First-principles data

[PBEsol ΔSCF on r2SCAN+rVV10 geometries] bare GaAs(110), surface As atom (bonded to 2 Ga and As; 1.0 Å above the adsorbate-free surface's top heavy atom) beside reacted SF6 (split into F3S (with no bond to the surface) and 3 × F (on Ga)), coverage 0.74 per nm² (remark: its lab check passed, but had no case like this; its calibration, in a metal, may not carry over; other products may be lower): As 3d5/2 binding energy (referenced to the vacuum level of the adsorbate-free surface, calibrated to one measured line) = 46.00 eV